Calculated properties

crystal  space group  system  functional  remark  result
Rh(C2H4)2(acac) on Rh(211)  -  acac: acetylacetonate  rev-vdW-DF2  this method missed its lab check  adsorption energy, with more negative values meaning stronger binding -2.76 eV; formation energy relative to Rh(s), CH4(g), H2O(g) and H2(g) 7.33 eV
monoclinic HfO2  P21/c  interstitial Fe, charge -1, spin 1/2, about C1 symmetry, nucleus: O with 3 Hf at 2.05 to 2.15 Å, 2.77 Å from the atom with the most spin  HSE06  -  oxygen-17 hyperfine interaction tensor eigenvalue closest to zero -11.9 MHz; intermediate-magnitude principal value of the ¹⁷O hyperfine tensor -12.2 MHz; oxygen-17 hyperfine interaction tensor eigenvalue farthest from zero -22.3 MHz; core contribution to the ¹⁷O Fermi contact term 2.15 MHz
gas-phase dissociation InBr3(py)⁻ → InBr2(py)⁻ (as loosely held pieces) + Br  -  py: pyridine  ωB97M-V//ωB97X-D3(BJ)  not checked against measurements  energy change on dissociation at 0 K 2.06 eV
the aqueous cleavage of the Si-Cl bond of SiCl3-Cl by F⁻  -  3 further explicit waters, etchant at 1 mol/L, associative path  ωB97M-V/SMD//B3LYP-D4  this method missed its lab check  ΔE_elec of the reactant complex vs. separated reactants -15.1 kJ mol⁻¹; E_el(TS1, Si-F formation) − E_el(separated reactants) -17.8 kJ mol⁻¹; electronic energy of the intermediate (IM, adduct) relative to the separated-reactant asymptote -101.8 kJ mol⁻¹; relative electronic energy of TS2 (Si-Cl scission, separated reactants as zero) -88.0 kJ mol⁻¹; product complex (PC) electronic energy relative to infinitely separated reactants -143.5 kJ mol⁻¹
substitutional As on Si sites at the Σ11 (113)[1-10] symmetric tilt grain boundary of fluorite-type NiSi2  -  one solute atom per 0.72 nm²  PBEsol  not checked against measurements  Rice-Wang change in work of separation per solute atom, solute at its most stable site on either fracture surface (negative if embrittling) -0.88 eV
InGaZnO4 in the amorphous phase  -  O atom (bonded to 3 In; 3.78 Å from the defect) at interstitial H (charge -1; as H on metal; nearest metals In at 1.8 Å, In at 1.8 Å, Ga at 2.7 Å, Ga at 3.1 Å and In at 3.2 Å)  r²SCAN  not checked against measurements; a learned potential made the glass; usually not the lowest form at this charge; without the cell's charged background, about 0.2 eV higher per unit of positive charge; with the core hole its sign may differ  O 1s binding energy shift without final-state effects, relative to the O average in the defect-free film -0.44 eV; defect-induced initial-state shift in the O 1s binding energy of the same atom -0.01 eV
Pt interstitial inside the layer of free-standing monolayer 1T-PtSe2  -  -  r2SCAN+rVV10  the same atoms are lower as another defect; not checked against measurements  binding energy of the free neutral atom to the sheet (positive if bound) 3.17 eV
dissociation of adsorbed AlH(CH3O) into Al(CH3O)* and H* on Al-terminated Al3Ta(110)  -  -  harmonic transition-state theory on r2SCAN+rVV10//rev-vdW-DF2  the same calculation in rev-vdW-DF2 missed its lab check on barriers; the saddle is mainly another motion than the bond's breaking  log10 of the forward rate constant in s⁻¹ at 200 °C 3.0; log10 of the forward rate constant in s⁻¹ at 300 °C 4.7; log10 of the forward rate constant in s⁻¹ at 400 °C 6.0; log10 k_b (s⁻¹ per site, unit coverages) at 300 °C 13.1
ZnO:Zr (P6_3mc, N_Zr = 8.8×10²⁰ cm⁻³, substitutional on 2.08% of the Zn sublattice)  -  periodic array of neutral dopants, at the undoped r2SCAN lattice, no spin-orbit coupling  HSE06 on r2SCAN geometries  not checked against measurements  E_F − E_C (undoped host with the same number of electrons in jellium) 1.507 eV
aqueous-phase scission of the gallium–arsenic bond in Ga(OH)2(H2O)-AsH2 (a molecular model for GaAs) by the OH⁻ ion  -  6 further explicit waters, etchant at 1 mol/L, hydrolysis  r2SCAN-D4/SMD//B3LYP-D4  this method missed its lab check; the change with temperature is unreliable; rough, as its top isn't a saddle; the metal has fewer neighbors than in many solids, so may react far more easily than its film; the metal may hold too few waters; ωB97M-V's barriers on metals are below measured ones  base-10 logarithm of the per-bond Eyring rate in s⁻¹ at 80 °C and an etchant concentration of 1 mol L⁻¹ 2.1
amorphous WO3 slab with a surface OH density of 4.1 per nm², modeling the native oxide on tungsten  -  reaction [C5H13O2Si]* + Ru(tmm)(CO)3 → [C5H13O2Si]Ru(tmm)(CO)2* + CO (Ru(tmm)(CO)3 = tricarbonyl(trimethylenemethane)ruthenium) at a full inhibitor layer of trimethoxy(propyl)silane (bound by Si(nPr)(OMe)3 + H* → SiC5H13O2* + CH4O; 2.0 per nm²), 1.46 nm² cell, gas at 10 Pa  transition-state theory on HSE06-D3(BJ)//r2SCAN+rVV10  not checked against measurements; an unconfirmed saddle; one patch of a glass that a learned potential made; with estimated vibrations  common logarithm of the net per-site reaction rate in s⁻¹ at 150 °C, competition from other reactions ignored -18.7; common logarithm of the net per-site reaction rate in s⁻¹ at 250 °C, competition from other reactions ignored -15.3; common logarithm of the net per-site reaction rate in s⁻¹ at 350 °C, competition from other reactions ignored -12.9
monoclinic As2Se3  C2/m, #12  Ge substitutional on As, on the 4i site with 6 Se neighbours at a mean 2.68 Å  HSE06  a further charge may be stable; this method missed its lab check  most positive stable charge 1 e; minimum stable charge state -1 e
wurtzite GaN alloyed with Nd at 16.7% of the cation sites  -  stress-free, one quasi-random Ga40Nd8N48 cell, single domain  r²SCAN  not checked against measurements  elastic stiffness constant C11 271 GPa; elastic stiffness constant C12 124 GPa; elastic stiffness constant C13 104 GPa; elastic stiffness constant C33 288 GPa; elastic stiffness constant C44 70 GPa
Al on Ti's site in a stack of amorphous HfO2 between Ti3AlC(001) electrodes  -  in the electrode's outer plane at interface 1, at a site bonded to 4 Al + 1 C + 1 O, 7.2×10¹³ per cm²  PBEsol  one site in one model; not checked against measurements  defect formation energy, Fermi level at that of the electrode, fcc Al and hcp Ti references 0.81 eV
P42/nmc tetragonal ZrO2, Pb on 3.12% of cation sites, compensating O vacancies on 1.56% of O sites  -  stress-free, one quasi-random Zr31PbO63 cell  r2SCAN+rVV10  -  Bader charge of Pb (average) 1.35 e; Bader charge of Zr (average) 2.69 e; Bader charge of O (average) -1.35 e
wurtzite AlN with Mg on 16.7% of the cation sites and Hf on 16.7% of the cation sites  -  stress-free, one quasi-random Al32Mg8Hf8N48 cell, uniform polarization reversal through the layered hexagonal structure  r2SCAN+rVV10  -  saddle-point volume per cation site 21.77 Å³; axial ratio c/a of the saddle-point configuration 1.300; theoretical electronic band gap (at the transition state) 1.58 eV
cyclo[C(CCH)CHCHCHCHCH] adsorbed on Mo(110) precovered with 10.7 O per nm²  -  1.12 nm² cell  optB88-vdW//rev-vdW-DF2  the same calculation in rev-vdW-DF2 missed its lab check on clean surfaces; the layer rearranges into a higher form than its reference, and a lower one may exist; the layer has a lower arrangement that the search missed  adsorption energy, with more negative values meaning stronger binding -3.53 eV; adsorption energy relative to that on the clean surface (positive = destabilized) 1.67 eV
SiClF3–TiSi2(131) adsorption system (Strukturbericht C54 substrate, Si/Ti termination, Miller indices in the a < b < c setting)  -  -  detailed balance with unit sticking on optB88-vdW//rev-vdW-DF2  the same calculation in rev-vdW-DF2 missed its lab check on binding energies  log₁₀ of the desorption rate coefficient in s⁻¹ at 200 °C 9.3; log₁₀ of the desorption rate coefficient in s⁻¹ at 300 °C 10.4; log₁₀ of the desorption rate coefficient in s⁻¹ at 400 °C 11.1
amorphous ternary oxide containing indium and gallium in a mole ratio of 1 to 5  -  O atom (neighbours Ga at 1.85 Å (which has 4 O), Ga at 1.92 Å (4 O), Ga at 1.95 Å (4 O); 3.16 Å from the defect) at an O vacancy (charge +1; the missing O was bonded to 1 In and 2 Ga; nearest metals Ga at 1.9 Å, In at 2.2 Å, Ga at 2.4 Å, Ga at 3.4 Å and Ga at 3.7 Å)  HSE06 on r2SCAN geometries  a learned potential made the glass; this form is never the stable one in HSE06  s-orbital spin population in the atom's PAW sphere 0.005 electrons; n_p↑ − n_p↓ within the atomic PAW sphere 0.029 electrons
substitutional Y on the Hf site with a paired O vacancy at the 180° domain boundary on the (010) plane in polar Pca2₁ Hf0.5Zr0.5O2  -  with the tetragonal pattern kept and the polar layers in register, cations ordered in planes that alternate along c, charge +1, defect at (0, 0, 0) and (-0.25, -0.25, -0.25) of the non-polar parent's cell, 3-fold O site, one defect per 53 Å² of wall  r2SCAN on r2SCAN+rVV10 geometries  not checked against measurements; uncorrected for its images' field, which can attract the wall; the defect changes its form as the wall passes  abs(ΔE) between the two domains 0.067 eV
amorphous ternary oxide containing indium and gallium in a mole ratio of 3 to 1  -  In atom (with a share of the trapped electrons; neighbours O at 2.12, 2.14, 2.16 and 2.27 Å; nearest metal In at 2.86 Å; 4.28 Å from the defect) at interstitial H (charge -1; as a hydroxyl; nearest metals Ga at 2.4 Å, Ga at 2.5 Å, In at 2.7 Å, Ga at 2.8 Å and In at 3.0 Å)  r²SCAN  a learned potential made the glass; it may ionize in a larger cell; metals trap two of the electrons, and in HSE06 such forms are almost never as stable as charge +1; includes a lasting rearrangement of the glass  change in s-orbital occupation in the atomic sphere relative to the same atom in the defect-free structure 0.08
gaseous AlCl(NH2)2  -  name: diamidochloroaluminium  ωB97X-D3(BJ)  -  zero-point energy correction 1.447 eV; lowest normal-mode frequency (harmonic) 170 cm-1; max. harmonic vib. freq. 3710 cm-1
cubic AlRu  Pm-3m, #221  freestanding nanowire (growth direction [111], diameter 0.81 nm), 20 atoms per repeat, as Al10Ru10, 300 K, current along the wire  RPBE on rescaled r2SCAN geometries  not checked against measurements; functionals differ widely on its moments  ballistic conductance G_b 2.99 G₀; ballistic Landauer conductance per cross-sectional area G/A 0.441 ×10¹⁵ S/m²; ballistic conductance per unit area normalised by its bulk value 0.326; conductivity relative to bulk at the same constant relaxation time 0.112; ballistic conductance fraction max(G↑, G↓)/(G↑ + G↓) 50 %
C  Fd-3m  Ni on C's site, net spin 0 μB at charge +2 and 1 μB at charge +1  HSE06  such values missed their lab check  free-to-bound emission linewidth at 0 K (electron capture in charge state +2) 0.23 eV
an interstitial O2 molecule in amorphous In-Ga-Zn oxide (In:Ga:Zn = 3:1:2)  -  charge 0, as a triplet O2 molecule, with O bonded to In at 2.59 Å, and O bonded to no metal  r²SCAN  a learned potential made the glass  d_O–O 1.213 Å; highest local vibrational mode frequency of the defect (harmonic, frozen host) 1503 cm-1; average Bader charge of those O atoms -0.08 e
AlN  -  Na substitutional on Al, charge -2, atom: Al with 4 N at 1.80 to 1.92 Å, 3.1 Å from the defect  r2SCAN ΔSCF  such values missed their lab check, which had only other elements  E_B(Al 2p) − E_B(Al 2p, perfect crystal) -1.23 eV; initial-state component of the aluminum 2p XPS chemical shift, referenced to the defect-free host -1.22 eV; ΔE_B(Al 2p) due to final-state effects (vs. the pristine host) -0.01 eV
HfO2 on GaN(0001)  -  model's 60 N atoms bonded to four Ga in the GaN in a stack  PBEsol on HSE06 geometries  atoms' shifts narrowly missed their lab check; one small model of the interface  avg. initial-state N 1s CLS vs. mean BE in the GaN interior 0.01 eV; initial-state N 1s XPS shift (minimum, referenced to the average peak position inside the GaN) -0.20 eV; maximum initial-state chemical shift of the N 1s binding energy from its average inside the GaN 0.41 eV
amorphous oxide with a metal composition of In:Ga:Zn = 1:1:2  -  O atom (of a hydroxyl; neighbours Ga at 1.87 Å (which has 4 O), Zn at 1.93 Å (4 O); H at 1.012 Å; 1.01 Å from the defect) at interstitial H (charge +1; as a hydroxyl; nearest metals Zn at 2.3 Å, Ga at 2.4 Å, Ga at 2.7 Å, Zn at 2.9 Å and Zn at 3.1 Å), 1 eV broadening, energy scale calibrated to ZnO's measured peak  r2SCAN with a full core hole  not checked against measurements; a learned potential made the glass; includes a lasting rearrangement of the glass  O K-edge absorption cross section at the 1st of 3 peaks 0.93 Mb; peak absorption cross section at the oxygen K edge (2nd peak out of 3) 1.29 Mb; oxygen K-edge X-ray absorption cross section at peak 3 of 3 0.41 Mb
MoO(NH)(OH) adsorbate on the mixed molybdenum/nitrogen termination of beta-Mo2N(001)  -  -  rev-vdW-DF2  -  shortest adsorbate-surface Mo-Mo bond length 2.72 Å; d_min(N–Mo), adsorbate N to surface Mo 2.03 Å; d_min(O–Mo), adsorbate O to surface Mo 2.01 Å; d(Mo–N) in the adsorbate 1.90 Å; d(N–H) in the adsorbate 1.02 Å; longest Mo-O bond length in the adsorbate 2.06 Å
dissociative (e,2e) reaction of gas-phase GeO(OH) leading to neutral Ge(OH) and the O⁺ ion  -  -  r2SCAN-D4//ωB97X-D3(BJ)  not checked against measurements  reaction threshold energy from thermochemistry at 0 K 18.03 eV
Ir(cyclo[CCH2CH2CHCHCH2CH2CH])Cp adsorbed on Ir(111)  -  -  rev-vdW-DF2  this method missed its lab check  formation energy (reference species: Ir(s), CH4(g), H2(g)) 10.95 eV
interstitial Cu in amorphous Al3O3N  -  charge +1, Fermi level at mid-gap, mean over cells' lowest sites  r²SCAN  not checked against measurements; a learned potential made the glass; the glass settled further in some cells  solution energy with respect to elemental bulk Cu 1.24 eV; solution energy with a gas-phase Cu atom as reference -2.66 eV